Calculated properties

According to r2SCAN-L, InAl4AsPSb3 (Cm, #8) has an energy relative to the composition-weighted average of InAl4As2Sb3 and InAl4P2Sb3 in their Cm forms of 0.621 meV/atom.